Calculated properties

Within DFT (PBEsol), Ge1 Se3 Sn2 [#156] (biaxial ε_∥ = -1.6%, (11-20) plane) is found to have a cell volume per atom of 24 A^3/atom.